When a surface Zn atom (bonded to 3 O, and to N of the adsorbate; 1.2 Å below the adsorbate-free surface's top heavy atom) beside intact adsorbed SiMe3(NMe2) on hydroxyl-covered wurtzite-type ZnO(0001) bearing 5.6 bridge-bonded OH groups per square nanometer (adsorbate coverage of 0.92 per nm²) is calculated with r2SCAN ΔSCF on r2SCAN+rVV10 geometries (remark: its lab check passed, but had no case like this; the slab has an unscreened polarization field; the slab's own field lowers the top's lines by roughly 0.2 eV against the substrate's; its calibration, in a metal, may not carry over; a bond of the surface opens), the Zn 2p3/2 BE (vs. E<sub>vac</sub> of the adsorbate-free surface, one-point calibration to experiment) is 1024.80 eV.
We ran r2SCAN ΔSCF on r2SCAN+rVV10 geometries on a Zn atom (bonded to 3 Co of the surface) of the adsorbed product of the step ZnEt* → Zn* + Et* (earlier: ZnEt2 dissociates at its bond to Et) on clean Co(0001) surface (adsorbate coverage of 1.19 per nm²) (remark: its lab check passed, but had no case like this; its calibration, in a metal, may not carry over; the product may have lower forms) and found that its E<sub>B</sub>(Zn 2p3/2) (E<sub>F</sub> = 0, calibrated to one experimental line) is 1021.30 eV.
When a Zn atom (in C2H5Zn; bonded to C, and to 2 Cl of the surface) of reacted ZnEt2 (split into C2H5ClZn (with Cl from the slab, on Cl) and C2H5 (on Ge)) on Cl-terminated Si<sub>0.5</sub>Ge<sub>0.5</sub>(100)-(2×1) (one Cl per dimer atom) (adsorbate coverage of 0.82 per nm²) is calculated with HSE06 ΔSCF on r2SCAN+rVV10 geometries (remark: its lab check passed, but had no case like this; one random arrangement of the alloy; its calibration, in a metal, may not carry over; other products may be lower), the Zn 2p3/2 BE (vs. E<sub>vac</sub> of the adsorbate-free surface, one-point calibration to experiment) is 1028.03 eV.
When a Zn atom (bonded to 5 O and Sn of the surface) of the adsorbed product of the step O-H* + O-ZnEt* → (O)2Zn* + C2H6 (earlier: ZnEt2 binds at O-H and loses Et as C2H6) on rutile SnO<sub>2</sub>(110) bearing terminal and bridging OH at 4.7 and 4.7 nm⁻² respectively (adsorbate coverage of 0.78 per nm²) is calculated with PBEsol ΔSCF on r2SCAN+rVV10 geometries (remark: its lab check passed, but had no case like this; its calibration, in a metal, may not carry over; the product may have lower forms), the Zn 2p3/2 BE (vs. E<sub>vac</sub> of the adsorbate-free surface, one-point calibration to experiment) is 1027.57 eV.
We ran r2SCAN ΔSCF on r2SCAN+rVV10 geometries on a Zn atom (in C2H5Zn; bonded to C, and to 2 O and Ga of the surface) of reacted ZnEt2 (split into C2H5Zn (on Ga and O) and C2H5 (on Ga)) on bare β-Ga2O3(010) (coverage 0.73 per nm²) (remark: its lab check passed, but had no case like this; the surface is metastable, as it has a lower form; its calibration, in a metal, may not carry over; other products may be lower) and found that its Zn 2p3/2 BE (vs. E<sub>vac</sub> of the adsorbate-free surface, one-point calibration to experiment) is 1028.64 eV.
We ran PBEsol ΔSCF on r2SCAN+rVV10 geometries on a Zn atom (in C2H5Zn; bonded to C, and to 2 O of the surface) of the adsorbed product of the step O-H* + ZnEt2 → O-ZnEt* + C2H6 on GaAs(110), with one OH on each top Ga and one H on each top As (coverage 0.74 per nm²) (remark: its lab check passed, but had no case like this; the surface is metastable, as it has a lower form; its calibration, in a metal, may not carry over; the product may have lower forms) and found that its Zn 2p3/2 BE (vs. E<sub>vac</sub> of the adsorbate-free surface, one-point calibration to experiment) is 1026.09 eV.
We ran r2SCAN ΔSCF on r2SCAN+rVV10 geometries on a Zn atom (bonded to 3 Cu of the surface) of the adsorbed product of the step ZnEt* → Zn* + Et* (earlier: ZnEt2 dissociates at its bond to Et) on clean Cu(111) surface (adsorbate coverage of 1.14 per nm²) (remark: its lab check passed, but had no case like this; its calibration, in a metal, may not carry over; the product may have lower forms) and found that its E<sub>B</sub>(Zn 2p3/2) (E<sub>F</sub> = 0, calibrated to one experimental line) is 1021.47 eV.